Computed values

TASK predicts that the (11-20) surface of ScInS2 [R-3m] (5.5 Å film) has a computed smallest direct gap of 1.571 eV.

LAK predicts that Sb substituting for W (site 1 of 3) in W3MoS5Te3 [P3m1] (1 in 9) (remark: doubtful: it includes the strain energy of another functional's geometry) has an energy of substitution of 4.7 eV.

HSE06 gives orthorhombic CuBiSF₂ (110) [Cmcm, no. 63] (14.7 Å slab) an average nearest-neighbor distance of 2.214 Å, a height difference between the highest and lowest nuclei in the film of 13.85 Å and a shortest interatomic distance of 2.162 Å.

PBEsol gives MgNiO3 [R-3] a computed maximum bandgap in the neighbourhood of the Fermi energy of 1.104 eV and a computed E_LUMO − E_HOMO of 1.104 eV.

r2SCAN+rVV10 predicts that rhombohedral titanium vanadium nickel silicide TiV₂NiSi₂ (112̄0) [R3̄m, no. 166] (5.5 Å slab) (remark: doubtful) has a net magnetic moment μ of 0.5 Bohr magnetons per atom.

r2SCAN gives tetragonal titanium rhodium silicide Ti₂RhSi₂ (100) [P4/mbm, no. 127] (12.2 Å slab) a work function Φ of 4.1 eV.

PBEsol predicts that a (100) slab of Au₃SbBi₂ (thickness ≈ 14 Å, indexed as {11-20} in the underlying hexagonal cell, As substituted for the outermost Bi) has a work function Φ of 4.8 eV.

PBEsol gives a neutral Sc-on-Cu antisite in Sc2PdCu [P4/mmm] (32-atom cell) an average DOS within approximately ±0.4 eV of the Fermi level of 0.865 states/eV per atom.

r2SCAN predicts that Pb substituting for Ge in SrGeP2O8 [C2/m] (1 in 4) has an energy of substitution of 3.0 eV.

PBEsol gives orthorhombic intermetallic MgZrRh (001) [Pnma, no. 62] (8.2 Å slab) a work function Φ of 3.5 eV.

LDA gives a neutral silicon antisite on the germanium site (SiGe) in orthorhombic GeSi₃ [Pmmn, no. 59] (32-atom simulation cell, Si-rich chemical potentials) a formation enthalpy of 0.0 eV.

r2SCAN predicts that yttrium incorporated on the strontium sublattice (YSr) in trigonal strontium molybdenum fluoride SrMoF₆ [P312, no. 149] (substituted fraction x = 1/6) has a lattice parameter a of 5.386 Å, a unit cell dimension c of 5.286 Å, a doped-site bond distance d_avg, averaged over the 6 nearest neighbours of 2.184 Å and a volumetric strain based on volume per atom of -1.518 %.

PBEsol gives calcium incorporated on the lanthanum sublattice (CaLa) (next to 12 La) in tetragonal intermetallic La₅Au [P4/mmm, no. 123] (substituted fraction x = 1/20) an energy of substitution of 0.3 eV.

PBEsol gives tetragonal intermetallic Mo₂CoNi [I4/mmm, no. 139] a K0 of 267 GPa.

PBEsol gives tetragonal intermetallic Ta₂W₃ (110) [P4/mmm, no. 123] (9.0 Å slab) an average DOS within approximately ±0.2 eV of the Fermi level of 0.714 states/eV per atom.

r2SCAN-L predicts that hexagonal intermetallic Rh₃Co₇ [P6̄m2, no. 187] has an average DOS within approximately ±0.4 eV of the Fermi level of 1.011 states/eV per atom, a near-EF spin polarization of -38.19 % and a maximum spin magnetic moment on a single atom of 1.840 μB.

LDA predicts that orthorhombic calcium silver bismuth antimonide Ca₂Ag₂BiSb [Pmc2₁, no. 26] has an E_f of -0.7 eV per atom.

PBEsol+SOC predicts that silicon incorporated on the magnesium sublattice (SiMg) (site 2 of 2) in beta-MgMoO₄ (substituted fraction x = 1/4) has a total spin moment ms of the cell of 0.061 μB, a maximum spin magnetic moment on a single atom of 0.084 μB and a highest atom-resolved orbital moment mL in absolute value of 0.004 μB.

r2SCAN predicts that monoclinic Ca₂LaYAl₄Si₄ [C2/m, no. 12] has a transverse sound velocity vt of the polycrystalline aggregate of 3.882 km/s and a θD from elastic constants of 455.6 K.

HSE06 gives tetragonal intermetallic Nb₂IrPd (110) [P4/mmm, no. 123] (7.9 Å slab) (remark: doubtful: it includes the strain energy of another functional's geometry) a surface energy σ of 2.4 J/m².

N12 predicts that platinum incorporated on the cobalt sublattice (PtCo) (site 2 of 2) in orthorhombic intermetallic Co₂NiCuAl₄ [Pmm2, no. 25] (substituted fraction x = 1/8) has an average DOS within approximately ±0.4 eV of the Fermi level of 0.409 states/eV per atom.

HSE06 gives hexagonal intermetallic CaYPd₄Al₂ (112̄0) [P6̄m2, no. 187] (4.3 Å slab) a computed band gap of 0.0 eV.

HSE06 gives a (001) slab of calcium magnesium fluoride CaMgF₄ (approximately 8 Å thick, indexed in the unit cell of the ordered structure) a computed band gap of 8.0 eV.

PBEsol predicts that a (001) slab of intermetallic Mg₂Zr₂Zn (approximately 10 Å thick, indexed in the ordered unit cell, with Hg on the outermost Mg sites) has a work function Φ of 4.0 eV.